When C3HfNb2 in C2/m is calculated with DFT (PBE), the ΔHf is -0.8 eV atom⁻¹.
We ran PBE+D3(BJ) on Se4SnZr in P-3m1 and found that its ΔHf is -0.9 eV atom⁻¹.
We ran DFT (r2SCAN) on AlBi2O6Ru in R-3 (remark: doubtful: it includes the strain energy of another functional's geometry) and found that its ΔHf is -1.7 eV atom⁻¹.
We ran DFT (PBE) on O2Ti in Pnma and found that its ΔHf is -3.0 eV atom⁻¹. Measurements on O2Ti (tetragonal (γ)) find a formation enthalpy of -944 kJ/mol (298 K).
When Al3InO6 in Cm is calculated with DFT (r2SCAN) (remark: doubtful: it includes the strain energy of another functional's geometry), the ΔHf is -2.8 eV atom⁻¹.
We ran PET-OMAD-S (machine-learned potential) on Pt4GeSi3 in Pmc21 and found that its ΔHf is -0.7 eV atom⁻¹.
We ran SevenNet-l3i5 (machine-learned potential) on Al3As2O12P in C2 and found that its ΔHf is -2.2 eV atom⁻¹.
When PtSe4Zr in P-3m1 is calculated with DFT (PBE) (remark: doubtful: it includes the strain energy of another functional's geometry), the ΔHf is -0.8 eV atom⁻¹.
We ran LAK on CrMgO4 in I4_1/amd (remark: doubtful: it includes the strain energy of another functional's geometry) and found that its ΔHf is -2.2 eV atom⁻¹. In experiments on CrMgO4 (phase not stated), the formation enthalpy is -321.1 kcal/mol (298 K).
When Ag3Au3Sn2 in R-3m is calculated with DFT (PBEsol) (remark: doubtful: it includes the strain energy of another functional's geometry), the ΔHf is 0.0 eV atom⁻¹.
When Fe3Sn in Fm-3m is calculated with MACE-MPA-0 (machine-learned potential), the ΔHf is 0.1 eV atom⁻¹.
We ran MACE-MPA-0 (machine-learned potential) on O6Pb2SnZr in P4/mmm and found that its ΔHf is -2.0 eV atom⁻¹.
We ran SevenNet-0 (machine-learned potential) on LaNbO4 in Cmmm and found that its ΔHf is -2.9 eV atom⁻¹.
We ran DFT (PBE) on GeHf2O8Si in Pmmm and found that its ΔHf is -2.7 eV atom⁻¹.
When 14H-CSi in P3m1 is calculated with DFT (PBEsol), the ΔHf is -0.3 eV atom⁻¹. As measured, CSi (phase not stated) has a formation enthalpy of -65.3 kJ/mol (298 K, marked uncertain).
We ran PBE+U on B3MnNiO7 in Cmme and found that its ΔHf is -2.3 eV atom⁻¹.
When Hf2N5Ti2V in I4/mmm is calculated with LAK (remark: doubtful: it includes the strain energy of another functional's geometry), the ΔHf is -1.6 eV atom⁻¹.
When ZrNbO4 in P-4m2 is calculated with DFT (PBE), the ΔHf is -2.8 eV atom⁻¹.
When Cu3Mg2O5 in I-4m2 is calculated with TPSS (remark: doubtful: it includes the strain energy of another functional's geometry), the ΔHf is -1.3 eV atom⁻¹.
We ran DFT (PBE) on Ge3Hf3N8 in P-6 (remark: doubtful: it includes the strain energy of another functional's geometry) and found that its ΔHf is -0.7 eV atom⁻¹.
When beta-AlGaO3 is calculated with MACE-MPA-0+D3(BJ) (machine-learned potential), the ΔHf is -2.7 eV atom⁻¹.
We ran PET-OMat-S (machine-learned potential) on Co2FeMnNi4 in Pmm2 and found that its ΔHf is -0.1 eV atom⁻¹.
We ran PET-OMat-S (machine-learned potential) on Pb6SSe5 in C2/m and found that its ΔHf is -0.6 eV atom⁻¹.
When SnSi2Ge3 in Imm2 is calculated with DFT (LDA), the ΔHf is 0.0 eV atom⁻¹.
When PtPdSi in P-43m is calculated with PET-OMat-S (machine-learned potential), the ΔHf is -0.7 eV atom⁻¹.
We ran DFT (LDA) on monoclinic ClKO3 in P2_1/m and found that its ΔHf is -1.0 eV atom⁻¹. In experiments on it, the formation enthalpy is -93.5 kcal/mol (monoclinic, 298 K).
We ran DFT (PBEsol) on H2HgO4Sn in Pmc2_1 and found that its ΔHf is -1.1 eV atom⁻¹.
We ran DFT (PBEsol) on C5Hf2Mo2W in R-3m and found that its ΔHf is -0.4 eV atom⁻¹.
We ran DFT (r2SCAN) on GaP2Y in P3m1 and found that its ΔHf is -0.7 eV atom⁻¹.
We ran PBE+U on NaNiAs3O9 in P-6c2 and found that its ΔHf is -1.7 eV atom⁻¹.
When FePd in Pm-3m is calculated with PET-OMat-S (machine-learned potential) (remark: not the ground state), the ΔHf is 0.1 eV atom⁻¹.
When TiBiFe2O6 in R3 is calculated with DFT (PBEsol) (remark: not the ground state), the ΔHf is -1.7 eV atom⁻¹.